DFT results

Ca$_3$BaO (Pm$\bar{3}$m) / MACE-MPA-0 (machine-learned potential) (remark: without LO-TO splitting) / top zone-centre optical mode: 197 cm⁻¹
ordered YSc$_{0.5}$In$_{0.5}$N$_2$ (I$\bar{4}$m2) / MS2 / reciprocal of the direction-averaged inverse hole effective mass: 0.511 m_e
ScInO3 (R3c) / SevenNet-l3i5 (machine-learned potential) / lowest zone-center optical phonon frequency (negative if imaginary): 134.0 cm⁻¹
TaRuNi2 (P4/mmm) / PBE / formation enthalpy: -0.32 eV atom⁻¹
hexagonal close-packed titanium / LDA / average DOS within approximately ±0.2 eV of the Fermi level: 1.159 states/eV per atom / Fermi-surface average of v$_F$: 2.647 10⁵ m/s
Y3AlN4 (P3m1), on the lattice of In3AlN4 / HSEsol / calculated VBM–CBM gap: 3.11 eV
ordered HfGe$_{0.5}$Si$_{0.5}$O$_4$ (I$\bar{4}$), (001) plane strained biaxially by +1.6%, remaining dimensions unchanged / PBEsol / mean in-plane stress σ$_∥$ (positive = tensile): 9.523 GPa
HfMoS4, sheet, +1.5% biaxial strain in its plane / PBE+SOC / work function Φ: 6.22 eV
chalcopyrite copper aluminum sulfide / PBE / reciprocal of the direction-averaged inverse hole effective mass: 0.663 m_e [experiment: hole mass = 1.1 m_e (single crystal, heavy holes, topmost valence band V1, from exciton translation mass 1.0-1.3, exciton reflectivity analysis)]
MgB$_2$Si$_2$ (Pnnm) / rSCAN / average DOS within approximately ±0.2 eV of the Fermi level: 0.189 states/eV per atom
TaFe$_6$Si$_6$ (Cmmm) / TPSS (remark: doubtful) / net magnetization: 0.00 μ_B/atom
SnSe (tin monoselenide), two-dimensional crystal / RPBE (remark: doubtful: it relaxed to a cell whose proportions differ from the given one's by over 8%) / ionization potential: 4.52 eV